Calculated properties

compound; symmetry; system; theory; remark; result; observed
Y₂SrTe₄; I4̄2d; -; HSE06; -; theoretical E_gap 1.90 eV; -
RbLiO2; Pnma; -; r²SCAN; -; "shear modulus μ 21 GPa; Young's modulus E 55 GPa"; -
Ba₃PO₂N₂H; C2/c; -; r²SCAN; -; "shear modulus μ 34 GPa; Young's modulus E 88 GPa"; -
Mg₂₃Tb₆; Fm3̄m; compare: mixture; GGA-PBEsol; 4f levels left out; PBEsol band gap 0.00 eV; -
TiSO₆H₂; P1̄; -; r²SCAN; -; magnetization M 0.00 Bohr magnetons per atom; -
Pt₃Ta₂Se₄S₄; Pbam; -; r2SCAN+rVV10; -; magnetization M 0.00 Bohr magnetons per atom; -
BN; P6₃mc; -; r2SCAN+D4; -; enthalpy of formation -1.36 eV/atom; BN (phase not stated): formation enthalpy -254.4 kJ/mol (298 K)
Zn₂Be₄Na₃K₃P₆; C2/m; (111)-oriented surface; r²SCAN; -; E_surf 0.68 J m⁻²; -
AcLaO₃; P3m1; -; r²SCAN; -; magnetization M 0.00 Bohr magnetons per atom; -
NaAg₃Ru₂S₆O₂₄; C2/m; -; r²SCAN; -; enthalpy of formation -1.23 eV/atom; -
MgSe; P6₃/mmc; -; HSE06+D3; -; "theoretical minimum direct band gap 3.00 eV; theoretical energy gap including spin-orbit interaction 2.97 eV; ρ 3.66 g/cm^3; signed distance to the hull of all other phases (positive above) 112 meV atom⁻¹"; "MgSe (rock salt, Fm-3m): density 4.2 g/cm³; MgSe (zincblende, F-43m): band gap 4.0 eV"
Ga₃Ta₂Ti₄C₄; P6̄m2; -; r²SCAN; -; bulk elastic modulus 168 GPa; -
MnCoNiGa; F-43m; -; r²SCAN; -; enthalpy of formation -0.37 eV/atom; -
Ba₄Mn₄CrO₂₈P₇; P1; -; r2SCAN+U; -; bulk elastic modulus 56 GPa; -
anti-Ruddlesden–Popper Ca₄As₂O; -; (001)-oriented surface; r2SCAN+rVV10; -; E_surf 0.74 J m⁻²; -
Ca₂BaH₅F; P6̄2m; -; HSE06; -; "theoretical minimum direct band gap 4.33 eV; theoretical energy gap including spin-orbit interaction 4.18 eV"; -
TiHgO₃; P1̄; -; r²SCAN; -; magnetization M 0.00 Bohr magnetons per atom; -
Ga₃Ni₃Si₄; Im3̄m; -; r²SCAN; -; volume 13.5 Å^3/atom; -
Ga₂Pt₅Si₈; I4/m; -; r²SCAN; -; bulk elastic modulus 164 GPa; -
Zn₄Cu₃; I4̄3m; -; r²SCAN; -; magnetization M 0.00 Bohr magnetons per atom; -
GaNbHf₃Ge₇; Imm2; -; r²SCAN; -; "shear modulus μ 80 GPa; Young's modulus E 198 GPa"; -
NbCr₇Ca₈O₃₂; I222; -; r2SCAN+U; -; enthalpy of formation -2.48 eV/atom; -
Ge₄As₂Te; R3̄m; -; r2SCAN+D4; -; "ρ 6.28 g/cm^3; signed distance to the hull of all other phases (positive above) 186 meV atom⁻¹; density of states at the Fermi energy 0.22 per eV per atom"; -
Mo4SiB4; P-4m2; -; r²SCAN; -; "ρ 8.02 g/cm^3; signed distance to the hull of all other phases (positive above) 95 meV atom⁻¹; cohesion energy 6.18 eV/atom; density of states at the Fermi energy 0.38 per eV per atom"; -
Co₂SeS₃; Pm; -; r²SCAN; -; "ρ 5.35 g/cm^3; signed distance to the hull of all other phases (positive above) 25 meV atom⁻¹; cohesion energy 3.88 eV/atom; density of states at the Fermi energy 0.31 per eV per atom"; -
Al₁₃Ti₄Zr₃; P4/mmm; (001)-oriented surface; r²SCAN; -; E_surf 1.57 J m⁻²; -
Al₁₅Lu₁₇O₄₈; P1̄; -; HSE06; -; theoretical E_gap 7.37 eV; -
Sc6WC6; R-3; -; r²SCAN; -; "ρ 5.06 g/cm^3; signed distance to the hull of all other phases (positive above) 49 meV atom⁻¹; cohesion energy 6.55 eV/atom; density of states at the Fermi energy 0.23 per eV per atom"; -
CdRaSiTe₄; Ama2; -; r2SCAN+rVV10; -; magnetization M 0.00 Bohr magnetons per atom; -
AlW₃; Pm3̄n; (111)-oriented surface; r²SCAN; -; E_surf 3.46 J m⁻²; -
Y₁₂Si₂₄N₄₃; Cmm2; V_N⁰; r²SCAN; -; net magnetic moment of the vacancy supercell relative to the pristine supercell -1 μ_B; -
Ag₂BaGeS₄; I4̄2m; -; DD-r2SCANH with spin-orbit coupling; -; DD-r2SCANH minimum direct gap minus fundamental gap 0.42 eV; -